[PBEsol on HSE06 geometries] monoclinic HfO2 [P21/c], F on O's site, charge 0, spin 1/2, on the O site with 3 Hf at a mean 2.08 Å, about C1 symmetry, nucleus: Hf with 7 O at 2.05 to 2.24 Å, 3.38 Å from the atom with the most spin: site spin magnetisation (Voronoi-cell integration) = 0.037 electrons